Computed values

* hydroxylated α-cristobalite SiO2(101) (single silanols, 4.9 OH/nm²), reaction O-GaEt2* + H2 → O-GaHEt* + C2H6 (co-reactant's ligand exchange; following O-H* + GaEt3 → O-GaEt2* + C2H6; the grafted Ga is bonded to one O and one OH of the surface), 1.63 nm² cell: r2SCAN+rVV10 change in zero-point energy from the adsorbed initial state to the transition state 0.03 eV, zero-point energy of the transition state relative to that of the isolated reactants 0.07 eV, ZPE correction to the pre-reaction adsorption energy 0.05 eV, zero-point vibrational energy (ZPVE) correction to the energy of reaction, from separated reactants to separated products 0.18 eV